DFT results

Q: What does r2SCAN + a Boltzmann-Landauer line model give for a polycrystalline θ-CuAl2 interconnect line with no liner (trench twice as deep as wide, 295 K, diffuse walls, grains as long as the conductor is wide) (remark: not checked against measurements; some of the line model's inputs missed their lab checks; the comparison may favor copper; the grain boundaries' resistance may not be converged)?
A: The ratio of its resistance to that of a Cu line with a 1 nm liner at 10 nm trench width is 1.61, the ratio of its resistance to that of a Cu line with a 1 nm liner at 20 nm trench width is 2.13 and the ratio of its resistance to that of a Cu line with a 1 nm liner at 50 nm trench width is 2.64.

Task: estimate the r2SCAN + a Boltzmann-Landauer line model result for a polycrystalline L12 Al3Sc interconnect line with a 1 nm nonconducting liner (trench depth = 2 × width, 295 K, diffuse wall scattering, grains as long as the line is wide) (remark: not checked against measurements; some of the line model's inputs missed their lab checks; the comparison may favor copper; the grain boundaries' resistance may depend on the cell).
Answer: ratio of its resistance to that of a Cu line with a 1 nm liner at 10 nm trench width 4.22, ratio of its resistance to that of a Cu line with a 1 nm liner at 20 nm trench width 4.08 and ratio of its resistance to that of a Cu line with a 1 nm liner at 50 nm trench width 3.95

Q: What does r2SCAN + a Boltzmann-Landauer line model give for a polycrystalline fcc Al interconnect line with no liner (trench depth = 2 × width, 295 K, diffuse wall scattering, grains as long as the line is wide) (remark: not checked against measurements; some of the line model's inputs missed their lab checks; the comparison may favor copper)?
A: The ratio of its resistance to that of a Cu line with a 1 nm liner at 10 nm trench width is 0.784, the ratio of its resistance to that of a Cu line with a 1 nm liner at 20 nm trench width is 1.00 and the ratio of its resistance to that of a Cu line with a 1 nm liner at 50 nm trench width is 1.16.

Q: What does r2SCAN + a Boltzmann-Landauer line model give for a polycrystalline fcc Rh metallization line with a 1 nm insulating liner (trench depth = 2 × width, 295 K, diffuse wall scattering, grains as long as the line is wide) (remark: not checked against measurements; some of the line model's inputs missed their lab checks; the comparison may favor copper; the functionals differ widely on the bulk resistivity)?
A: The ratio of its resistance to that of a Cu line with a 1 nm liner at 10 nm trench width is 1.30, the ratio of its resistance to that of a Cu line with a 1 nm liner at 20 nm trench width is 1.52 and the ratio of its resistance to that of a Cu line with a 1 nm liner at 50 nm trench width is 1.94.